According to r2SCAN+U+rVV10, CuMg4O5 [C2/m, No. 12] has a density of 4.31 g/cm³.